HSE06 ΔSCF on r²SCAN+rVV10 geometries gives a C atom (in a molecule with no bond to the surface; bonded to 2 H and 2 C; C-C 1.52 to 1.53 Å) of intact adsorbed BuPO3H2 on low-cristobalite SiO₂ (101) facet terminated by single silanols at 4.9/nm² (surface coverage 0.61 nm⁻²) (remark: its lab check passed, but had no case like this) a C 1s core ionization energy (relative to the vacuum level of the surface with no adsorbate, calibrated using one experimental peak) of 290.38 eV.